Formula; Functional; Remark; Result
amorphous Al0.68Si0.27P0.05Ox; r2SCAN with HSE06's shift; a learned potential made the glass; "calculated Tauc gap 6.03 eV; refractive index at 633 nm 1.586"
amorphous Si–As–Sb–Te–S (17 at.% Si, 11 at.% As, 10 at.% Sb, 45.9 at.% Te and 16.1 at.% S); hybrid DFT (HSE06); a learned potential made the glass; calculated gap without tail states 1.75 eV
amorphous Sb19Si14Ag5Se62; DFT (r2SCAN); a learned potential made the glass; static dielectric constant 14.5
amorphous Zn0.51Si0.27Sn0.13In0.09Ox; r2SCAN+rVV10; a learned potential made the glass; "density 4.853 g/cm³; Young's modulus 90.2 GPa; mean coordination of the cations 4.53; mean bond length 1.932 Å; formation energy -2.07 eV/atom"
amorphous Si0.723N0.277:H (35 at.% H, 2.247 g/cc); r2SCAN with HSE06's shift; "a learned potential made the glass; this method failed a lab check: refractive index"; refractive index at 633 nm 2.894
amorphous Ga–As–Te–S (6 at.% Ga, 24 at.% As, 46.2 at.% Te and 23.8 at.% S); r2SCAN+D3; a learned potential made the glass; formation energy -0.0487 eV/atom
amorphous Si0.69Li0.26Zn0.05Ox; r2SCAN with HSE06's shift; a learned potential made the glass; "calculated Tauc gap 6.00 eV; refractive index at 633 nm 1.516"
amorphous Co–Fe–B (59 at.% Co, 27 at.% Fe and 14 at.% B); DFT (r2SCAN); a learned potential made the glass; "density 8.167 g/cm³; mean coordination 12.4; mean bond length 2.462 Å; formation energy 0.0321 eV/atom"
amorphous Ge–Se–S (13 at.% Ge, 75 at.% Se and 12 at.% S); r2SCAN with HSE06's shift; a learned potential made the glass; refractive index at 1550 nm 2.458
amorphous Si0.73Ba0.27Ox; DFT (r2SCAN); a learned potential made the glass; static dielectric constant 7.29
amorphous Ag–As–Se (24 at.% Ag, 25 at.% As and 51 at.% Se); r2SCAN with HSE06's shift; "a learned potential made the glass; this method failed a lab check: Tauc gap, between like materials"; calculated Tauc gap 0.998 eV
amorphous Si-Sr-Ta-O-N (cation ratio Si:Sr:Ta = 39:39:22, N/(N+O) = 0.37); a learned potential; -; "density 4.791 g/cm³; number density 66.07 atoms/nm³; mean coordination of the cations 5.357"
amorphous Ge–As–Te (26 at.% Ge, 36 at.% As and 38 at.% Te); r2SCAN with HSE06's shift; a learned potential made the glass; refractive index at 1550 nm 4.144
amorphous SiPBOx (Si:P:B = 84:9:7); r2SCAN+rVV10; a learned potential made the glass; "density 2.232 g/cm³; Young's modulus 61.2 GPa; mean coordination of the cations 3.93; mean bond length 1.601 Å; formation energy -2.87 eV/atom"
amorphous Ge22Si11Se67; r2SCAN+D3; a learned potential made the glass; formation energy -0.247 eV/atom
amorphous Si-La-O-N (cation ratio Si:La = 83:17, N/(N+O) = 0.47); r2SCAN+rVV10; a learned potential made the glass; "density 3.535 g/cm³; Young's modulus 129 GPa; mean coordination of the cations 4.42; mean bond length 1.904 Å; formation energy -2.16 eV/atom"
amorphous Ge0.3In0.29Sn0.29Zn0.12Ox; r2SCAN+rVV10; a learned potential made the glass; "density 5.888 g/cm³; Young's modulus 101 GPa; mean coordination of the cations 5.23; mean bond length 2.019 Å; formation energy -1.74 eV/atom"
amorphous Hf0.7Ba0.3Ox; DFT (r2SCAN); a learned potential made the glass; static dielectric constant 16.0
amorphous Hf0.54Ta0.25Y0.14Si0.07Ox; DFT (r2SCAN); a learned potential made the glass; static dielectric constant 17.5
amorphous Fe–Co–Ta–Cr (57 at.% Fe, 21 at.% Co, 12 at.% Ta and 10 at.% Cr); DFT (r2SCAN); a learned potential made the glass; "density 9.370 g/cm³; mean coordination 12.8; mean bond length 2.635 Å; formation energy 0.148 eV/atom"
amorphous Hf0.66Ta0.17Zr0.17Ox; r2SCAN with HSE06's shift; a learned potential made the glass; "calculated Tauc gap 5.09 eV; refractive index at 633 nm 2.117"
amorphous Zr0.58Al0.37Ti0.05Ox; r2SCAN+rVV10; a learned potential made the glass; "density 4.696 g/cm³; Young's modulus 139 GPa; mean coordination of the cations 5.76; mean bond length 2.025 Å; formation energy -3.48 eV/atom"
amorphous Al0.39Ta0.31Ti0.3Ox; r2SCAN+rVV10; a learned potential made the glass; "density 5.294 g/cm³; Young's modulus 127 GPa; mean coordination of the cations 5.34; mean bond length 1.914 Å; formation energy -3.16 eV/atom"
amorphous Ge–Se–S (36 at.% Ge, 20 at.% Se and 44 at.% S); DFT (r2SCAN); a learned potential made the glass; static dielectric constant 7.72